When glassy C36Si29H26N9 (density 1.934 g/cm³) is calculated with r2SCAN+rVV10 (remark: a learned potential made the glass; this method failed its lab check; its conductivities tend to be low), the harmonic (Allen-Feldman) thermal conductivity at 100 K is 0.297 W m⁻¹ K⁻¹, the harmonic (Allen-Feldman) thermal conductivity at 150 K is 0.444 W m⁻¹ K⁻¹, the harmonic (Allen-Feldman) thermal conductivity at 200 K is 0.551 W m⁻¹ K⁻¹, the harmonic (Allen-Feldman) thermal conductivity at 250 K is 0.627 W m⁻¹ K⁻¹, the harmonic (Allen-Feldman) thermal conductivity at 400 K is 0.753 W m⁻¹ K⁻¹ and the harmonic (Allen-Feldman) thermal conductivity at 500 K is 0.794 W m⁻¹ K⁻¹. We ran r2SCAN+rVV10 on amorphous Zr36Hf35Al29 oxide (remark: a learned potential made the glass; this method failed its lab check; its conductivities tend to be low) and found that its harmonic (Allen-Feldman) thermal conductivity at 100 K is 0.410 W m⁻¹ K⁻¹, its harmonic (Allen-Feldman) thermal conductivity at 150 K is 0.600 W m⁻¹ K⁻¹, its harmonic (Allen-Feldman) thermal conductivity at 200 K is 0.746 W m⁻¹ K⁻¹, its harmonic (Allen-Feldman) thermal conductivity at 250 K is 0.855 W m⁻¹ K⁻¹, its harmonic (Allen-Feldman) thermal conductivity at 400 K is 1.03 W m⁻¹ K⁻¹ and its harmonic (Allen-Feldman) thermal conductivity at 500 K is 1.09 W m⁻¹ K⁻¹. We ran r2SCAN+rVV10 on glassy Sb8Se92 (remark: a learned potential made the glass; this method failed its lab check; its conductivities tend to be low) and found that its harmonic (Allen-Feldman) thermal conductivity at 100 K is 0.121 W m⁻¹ K⁻¹, its harmonic (Allen-Feldman) thermal conductivity at 150 K is 0.126 W m⁻¹ K⁻¹, its harmonic (Allen-Feldman) thermal conductivity at 200 K is 0.129 W m⁻¹ K⁻¹, its harmonic (Allen-Feldman) thermal conductivity at 250 K is 0.130 W m⁻¹ K⁻¹, its harmonic (Allen-Feldman) thermal conductivity at 400 K is 0.131 W m⁻¹ K⁻¹ and its harmonic (Allen-Feldman) thermal conductivity at 500 K is 0.131 W m⁻¹ K⁻¹. When glassy 48.5HfO2–21.2Ta2O5–30.3BaO (mol%) is calculated with r2SCAN+rVV10 (remark: a learned potential made the glass; this method failed its lab check; its conductivities tend to be low), the harmonic (Allen-Feldman) thermal conductivity at 600 K is 0.681 W m⁻¹ K⁻¹. When amorphous Si77C15H8 at 2.190 g/cm³ is calculated with r2SCAN+rVV10 (remark: a learned potential made the glass; this method failed its lab check; its conductivities tend to be low), the harmonic (Allen-Feldman) thermal conductivity at 600 K is 0.714 W m⁻¹ K⁻¹. We ran r2SCAN+rVV10 on amorphous As36Ge27Te37 (remark: a learned potential made the glass; this method failed its lab check; its conductivities tend to be low) and found that its harmonic (Allen-Feldman) thermal conductivity at 100 K is 0.137 W m⁻¹ K⁻¹, its harmonic (Allen-Feldman) thermal conductivity at 150 K is 0.144 W m⁻¹ K⁻¹, its harmonic (Allen-Feldman) thermal conductivity at 200 K is 0.147 W m⁻¹ K⁻¹, its harmonic (Allen-Feldman) thermal conductivity at 250 K is 0.148 W m⁻¹ K⁻¹, its harmonic (Allen-Feldman) thermal conductivity at 400 K is 0.150 W m⁻¹ K⁻¹ and its harmonic (Allen-Feldman) thermal conductivity at 500 K is 0.150 W m⁻¹ K⁻¹. We ran r2SCAN+rVV10 on glassy Hf0.78Si0.22O0.8N0.8 (remark: a learned potential made the glass; this method failed its lab check; its conductivities tend to be low) and found that its harmonic (Allen-Feldman) thermal conductivity at 600 K is 0.859 W m⁻¹ K⁻¹. We ran r2SCAN+rVV10 on glassy As50Se34Te16 (remark: a learned potential made the glass; this method failed its lab check; its conductivities tend to be low) and found that its harmonic (Allen-Feldman) thermal conductivity at 600 K is 0.144 W m⁻¹ K⁻¹. When amorphous Ti90Ge10 oxide is calculated with r2SCAN+rVV10 (remark: a learned potential made the glass; this method failed its lab check; its conductivities tend to be low), the harmonic (Allen-Feldman) thermal conductivity at 100 K is 0.524 W m⁻¹ K⁻¹, the harmonic (Allen-Feldman) thermal conductivity at 150 K is 0.771 W m⁻¹ K⁻¹, the harmonic (Allen-Feldman) thermal conductivity at 200 K is 0.950 W m⁻¹ K⁻¹, the harmonic (Allen-Feldman) thermal conductivity at 250 K is 1.08 W m⁻¹ K⁻¹, the harmonic (Allen-Feldman) thermal conductivity at 400 K is 1.29 W m⁻¹ K⁻¹ and the harmonic (Allen-Feldman) thermal conductivity at 500 K is 1.36 W m⁻¹ K⁻¹. When glassy C72Si21H7 (density 1.979 g/cm³) is calculated with r2SCAN+rVV10 (remark: a learned potential made the glass; this method failed its lab check; its conductivities tend to be low), the harmonic (Allen-Feldman) thermal conductivity at 600 K is 1.27 W m⁻¹ K⁻¹. We ran r2SCAN+rVV10 on glassy 72.3GeO2–20.5Bi2O3–7.2SiO2 (mol%) (remark: a learned potential made the glass; this method failed its lab check; its conductivities tend to be low) and found that its harmonic (Allen-Feldman) thermal conductivity at 100 K is 0.294 W m⁻¹ K⁻¹, its harmonic (Allen-Feldman) thermal conductivity at 150 K is 0.375 W m⁻¹ K⁻¹, its harmonic (Allen-Feldman) thermal conductivity at 200 K is 0.428 W m⁻¹ K⁻¹, its harmonic (Allen-Feldman) thermal conductivity at 250 K is 0.465 W m⁻¹ K⁻¹, its harmonic (Allen-Feldman) thermal conductivity at 400 K is 0.526 W m⁻¹ K⁻¹ and its harmonic (Allen-Feldman) thermal conductivity at 500 K is 0.546 W m⁻¹ K⁻¹. We ran r2SCAN+rVV10 on amorphous Ge16Se75Te9 (remark: a learned potential made the glass; this method failed its lab check; its conductivities tend to be low) and found that its harmonic (Allen-Feldman) thermal conductivity at 100 K is 0.121 W m⁻¹ K⁻¹, its harmonic (Allen-Feldman) thermal conductivity at 150 K is 0.127 W m⁻¹ K⁻¹, its harmonic (Allen-Feldman) thermal conductivity at 200 K is 0.130 W m⁻¹ K⁻¹, its harmonic (Allen-Feldman) thermal conductivity at 250 K is 0.131 W m⁻¹ K⁻¹, its harmonic (Allen-Feldman) thermal conductivity at 400 K is 0.133 W m⁻¹ K⁻¹ and its harmonic (Allen-Feldman) thermal conductivity at 500 K is 0.133 W m⁻¹ K⁻¹. We ran r2SCAN+rVV10 on amorphous Hf51Zr25Al14Ti10 oxide (remark: a learned potential made the glass; this method failed its lab check; its conductivities tend to be low) and found that its harmonic (Allen-Feldman) thermal conductivity at 600 K is 1.09 W m⁻¹ K⁻¹. When amorphous Si61Ti18P14Zr7 oxide is calculated with r2SCAN+rVV10 (remark: a learned potential made the glass; this method failed its lab check; its conductivities tend to be low), the harmonic (Allen-Feldman) thermal conductivity at 100 K is 0.429 W m⁻¹ K⁻¹, the harmonic (Allen-Feldman) thermal conductivity at 150 K is 0.576 W m⁻¹ K⁻¹, the harmonic (Allen-Feldman) thermal conductivity at 200 K is 0.676 W m⁻¹ K⁻¹, the harmonic (Allen-Feldman) thermal conductivity at 250 K is 0.748 W m⁻¹ K⁻¹, the harmonic (Allen-Feldman) thermal conductivity at 400 K is 0.877 W m⁻¹ K⁻¹ and the harmonic (Allen-Feldman) thermal conductivity at 500 K is 0.926 W m⁻¹ K⁻¹. We ran r2SCAN+rVV10 on amorphous Al38K25Ca21Si16 oxide (remark: a learned potential made the glass; this method failed its lab check; its conductivities tend to be low) and found that its harmonic (Allen-Feldman) thermal conductivity at 100 K is 0.425 W m⁻¹ K⁻¹, its harmonic (Allen-Feldman) thermal conductivity at 150 K is 0.566 W m⁻¹ K⁻¹, its harmonic (Allen-Feldman) thermal conductivity at 200 K is 0.657 W m⁻¹ K⁻¹, its harmonic (Allen-Feldman) thermal conductivity at 250 K is 0.718 W m⁻¹ K⁻¹, its harmonic (Allen-Feldman) thermal conductivity at 400 K is 0.816 W m⁻¹ K⁻¹ and its harmonic (Allen-Feldman) thermal conductivity at 500 K is 0.847 W m⁻¹ K⁻¹. We ran r2SCAN+rVV10 on glassy Ge16Sb10As6S68 (remark: a learned potential made the glass; this method failed its lab check; its conductivities tend to be low) and found that its harmonic (Allen-Feldman) thermal conductivity at 600 K is 0.176 W m⁻¹ K⁻¹. When amorphous Al62Zr24Mg14 oxide is calculated with r2SCAN+rVV10 (remark: a learned potential made the glass; this method failed its lab check; its conductivities tend to be low), the harmonic (Allen-Feldman) thermal conductivity at 600 K is 1.49 W m⁻¹ K⁻¹. When amorphous C54Si46 at 2.310 g/cm³ is calculated with r2SCAN+rVV10 (remark: a learned potential made the glass; this method failed its lab check; its conductivities tend to be low), the harmonic (Allen-Feldman) thermal conductivity at 600 K is 1.22 W m⁻¹ K⁻¹. When glassy 22.7Ta2O5–42.9HfO2–27GeO2–7.4WO3 (mol%) is calculated with r2SCAN+rVV10 (remark: a learned potential made the glass; this method failed its lab check; its conductivities tend to be low), the harmonic (Allen-Feldman) thermal conductivity at 100 K is 0.337 W m⁻¹ K⁻¹, the harmonic (Allen-Feldman) thermal conductivity at 150 K is 0.447 W m⁻¹ K⁻¹, the harmonic (Allen-Feldman) thermal conductivity at 200 K is 0.528 W m⁻¹ K⁻¹, the harmonic (Allen-Feldman) thermal conductivity at 250 K is 0.589 W m⁻¹ K⁻¹, the harmonic (Allen-Feldman) thermal conductivity at 400 K is 0.697 W m⁻¹ K⁻¹ and the harmonic (Allen-Feldman) thermal conductivity at 500 K is 0.734 W m⁻¹ K⁻¹. When amorphous Al61Ba39 oxynitride with 17% N is calculated with r2SCAN+rVV10 (remark: a learned potential made the glass; this method failed its lab check; its conductivities tend to be low), the harmonic (Allen-Feldman) thermal conductivity at 100 K is 0.329 W m⁻¹ K⁻¹, the harmonic (Allen-Feldman) thermal conductivity at 150 K is 0.458 W m⁻¹ K⁻¹, the harmonic (Allen-Feldman) thermal conductivity at 200 K is 0.550 W m⁻¹ K⁻¹, the harmonic (Allen-Feldman) thermal conductivity at 250 K is 0.615 W m⁻¹ K⁻¹, the harmonic (Allen-Feldman) thermal conductivity at 400 K is 0.720 W m⁻¹ K⁻¹ and the harmonic (Allen-Feldman) thermal conductivity at 500 K is 0.753 W m⁻¹ K⁻¹. When amorphous Hf64Al36 oxide is calculated with r2SCAN+rVV10 (remark: a learned potential made the glass; this method failed its lab check; its conductivities tend to be low), the harmonic (Allen-Feldman) thermal conductivity at 100 K is 0.382 W m⁻¹ K⁻¹, the harmonic (Allen-Feldman) thermal conductivity at 150 K is 0.552 W m⁻¹ K⁻¹, the harmonic (Allen-Feldman) thermal conductivity at 200 K is 0.687 W m⁻¹ K⁻¹, the harmonic (Allen-Feldman) thermal conductivity at 250 K is 0.789 W m⁻¹ K⁻¹, the harmonic (Allen-Feldman) thermal conductivity at 400 K is 0.962 W m⁻¹ K⁻¹ and the harmonic (Allen-Feldman) thermal conductivity at 500 K is 1.02 W m⁻¹ K⁻¹. When amorphous Ge42Sb24Se23Te11 is calculated with r2SCAN+rVV10 (remark: a learned potential made the glass; this method failed its lab check; its conductivities tend to be low), the harmonic (Allen-Feldman) thermal conductivity at 600 K is 0.176 W m⁻¹ K⁻¹. When an amorphous solid of 66.8% SiO2, 33.2% Li2O by moles is calculated with r2SCAN+rVV10 (remark: a learned potential made the glass; this method failed its lab check; its conductivities tend to be low), the harmonic (Allen-Feldman) thermal conductivity at 600 K is 1.28 W m⁻¹ K⁻¹. When glassy Ge11Si5Te68Se16 is calculated with r2SCAN+rVV10 (remark: a learned potential made the glass; this method failed its lab check; its conductivities tend to be low), the harmonic (Allen-Feldman) thermal conductivity at 600 K is 0.123 W m⁻¹ K⁻¹.